Calculated properties

[r2SCAN] Cs2CaClI3 (Immm, no. 71) (remark: doubtful): hole mass (harmonic mean over directions) = 1.599 m_e
[PBEsol] Ni2Cu2Al3(11-20) surface (R3m, no. 160), film thickness 6.7 Å: work function = 4.35 eV
[HSEsol] Fe5Sn (P-3m1, no. 164), neutral vacancy on the iron sublattice (next to 11 Fe and 3 Sn), 36-atom host supercell: density of states within about 0.4 eV of the Fermi level = 0.304 states/eV per atom, spin polarisation near the Fermi level = -24.06 %, net spin moment of the cell = 80.51 μB, largest spin moment on one atom = 3.162 μB
[r2SCAN] In2GaAs2Sb (P-3m1, no. 164): lowest optical phonon at the zone centre (negative if imaginary) = 48.75 cm⁻¹
[LDA] Y2ScAlO6 (C2/m), Cl substituting for O (3-fold site), 1 in 36: net spin moment of the cell = 1 μB, largest spin moment on one atom = 0.312 μB
[PBEsol] calcium pyroniobate (Fd-3m, no. 227), calcium-site copper, 1 in every 8 substituted: net spin moment of the cell = 1 μB, largest spin moment on one atom = 0.539 μB
[TM] Rh8Pt (I4/mmm, no. 139): density of states within about 0.2 eV of the Fermi level = 1.398 states/eV per atom
[PET-OMat-S (machine-learned potential)] Ba2Au5Sb3 (P-4m2, no. 115): highest zone-centre vibration of the computed cell = 140.0 cm⁻¹